## SmTi2AlN (samarium titanium aluminum nitride) [P4/mmm, tetragonal]
PBEsol results
electronic DOS in a window of about ±0.2 eV centered on the Fermi energy: 1.875 states/eV per atom
spin polarisation near the Fermi level: 59.84 %
largest local magnetic moment (spin contribution): 5.276 Bohr magnetons

## LiLuNiPb intermetallic [F-43m, cubic]
LAK results
conduction-band effective mass: 0.56 m_e

## NbNiGe (niobium nickel germanide) [Pnma, orthorhombic], (001)-plane biaxial strain: -2%
PET-MAD-S 1.6 (machine-learned potential) results
elastic strain energy: 10.68 meV/atom
mean in-plane stress (negative in compression): -6.231 GPa

## Ta2WN3 (tantalum tungsten nitride) [P3, trigonal], (0001)-plane biaxial strain: -1.5%
PET-OMAD-S (machine-learned potential) results
elastic strain energy: 10.04 meV/atom
mean in-plane stress (negative in compression): -10.08 GPa